Computed values

Within r²SCAN on HSE06 geometries, the complex formed by a H interstitial and a H interstitial (H_{i}–H_{i}) in theta-Al2O3 (charge +1, spin 1/2, about C1 symmetry, nucleus: O with 3 Al at 1.78 to 1.92 Å, 2.19 Å from the atom with the most spin) (remark: this charge is never the stable one; in a test radical the isotropic part was over 25% off the all-electron value) is found to have an isotropic ¹⁷O hyperfine coupling a of -41.0 MHz and an axial ¹⁷O hyperfine coupling b (A∥ = a + 2b) of -7.47 MHz.